unsupported 6-cation-layer HfO₂ (100) slab cleaved from the antipolar Pbca phase, indexed in a 10.0 × 5.2 × 5.0 Å basis, double-sided NH₃ adsorption, 2 per side per 26 Å² cell | r2SCAN+rVV10 (remark: not checked against measurements) | average metal–oxygen bond distance for surface O bonded to 4 cations: 2.18 Å | average Bader charge of surface O_4c: -1.34 e | mean bond distance from surface OH to its 2 neighbouring cations: 2.15 Å | average Bader charge of surface OH bonded to 2 cations: -0.73 e
free-standing (010) slab of polar orthorhombic (Pca21) ZrO₂ with 6 cation layers, polar axis along c, 3 H₂O adsorbed on each surface per 27 Å² cell | r2SCAN+rVV10 (remark: not checked against measurements) | average metal–oxygen bond distance for surface O bonded to 4 cations: 2.18 Å | average Bader charge of surface O_4c: -1.35 e | ⟨dM–OH⟩ for 1-coordinate surface OH: 2.03 Å | average Bader charge of surface OH bonded to 1 cation: -0.66 e | mean bond distance from surface OH to its 2 neighbouring cations: 2.17 Å | average Bader charge of surface OH bonded to 2 cations: -0.69 e
a free-standing (111) film of 5 cation layers cut from polar orthorhombic (Pca21) Hf0.5Zr0.5O2, polar axis c, Hf and Zr in alternate planes, with 1 × (O replaced by 2 Cl) on each face per 45 Å² cell | r2SCAN+rVV10 (remark: not checked against measurements; it may have no barrier to the lower form; only metastable) | avg. O bond length (O CN = 4, negative polar face): 2.16 Å | mean Bader charge on O atoms coordinated to 4 cations on the negatively poled surface: -1.33 e
6-cation-layer α-Ga₂O₃(112̄0) slab (corundum, R3̄c) in vacuum, indexed in a 5.0 × 5.0 × 13.4 Å basis, double-sided H₂O adsorption, 4 per side per 39 Å² cell | r2SCAN+rVV10 (remark: not checked against measurements; some molecules are loosely bound and turn easily; sensitive to the arrangement of H) | avg. O bond length (O CN = 4, higher-E_vac side): 1.99 Å | avg. O Bader charge (bound to 4 cations, higher-E_vac face): -1.32 e | average bond length d of OH with 1 cation neighbor on the higher-vacuum-level side: 1.88 Å | average Bader charge q(OH) at sites with 1 nearest-neighbour cation on the face of higher vacuum level: -0.67 e | avg. bond length of OH bound to 2 cations (higher-E_vac face): 1.94 Å | mean Bader charge on OH coordinated to 2 cations on the higher-vacuum-level side: -0.66 e
(110) slab in vacuum with 10 cation layers cleaved from bulk rock-salt MgO (space group Fm-3m), 2×2 supercell, 3 H₂O adsorbed on each surface per 50 Å² cell | r2SCAN+rVV10 (remark: not checked against measurements; sensitive to the arrangement of H) | mean M–(μ_4-O) bond distance on the face with the lower vacuum energy level: 1.95 Å | mean Bader charge on O atoms coordinated by 4 cations on the lower-vacuum-level face: -1.62 e | ⟨d(OH–cation)⟩ for OH shared by 2 cations (lower-vacuum-level surface): 1.98 Å | avg. Bader charge of 2-fold cation-coordinated OH on the slab face with lower E_vac: -0.83 e | ⟨d(OH–cation)⟩ for OH shared by 3 cations (lower-vacuum-level surface): 2.04 Å | avg. Bader charge of 3-fold cation-coordinated OH on the slab face with lower E_vac: -0.86 e
4-cation-layer free-standing (0001) slab of hexagonal wurtzite ZnO (P63mc), 2×2 supercell, 2 OH⁻ adsorbed on the positive surface and as many H⁺ on the negative surface per 36 Å² cell | r2SCAN+rVV10 (remark: not checked against measurements) | ⟨M–O⟩ bond length of 4-coordinated O at the positive polar (P⁺) termination: 1.98 Å | average Bader charge of 4-fold coordinated O on the positive polar surface: -1.26 e | mean bond distance to the cations for 3-coordinate OH on the positively polarised face: 2.17 Å | mean q_Bader of OH bound to 3 cations (P+ surface): -0.70 e
6-cation-layer α-Al₂O₃(112̄0) slab (corundum, R3̄c) in vacuum, indexed in a 4.8 × 4.8 × 13.0 Å basis, double-sided HCl adsorption, 2 per side per 36 Å² cell | r2SCAN+rVV10 (remark: not checked against measurements) | average metal–oxygen bond distance for surface O bonded to 4 cations: 1.93 Å | average Bader charge of surface O_4c: -1.68 e | mean bond distance from surface OH to its 2 neighbouring cations: 1.80 Å | average Bader charge of surface OH bonded to 2 cations: -0.84 e | mean bond distance from surface OH to its 3 neighbouring cations: 1.94 Å | average Bader charge of surface OH bonded to 3 cations: -0.88 e